We ran HSE06+D3(BJ) on ordered Zr$_{0.5}$Ti$_{0.5}$Te$_{2}$ (P2/m) and found that its average DOS within approximately ±0.4 eV of the Fermi level is 0.255 states/eV per atom.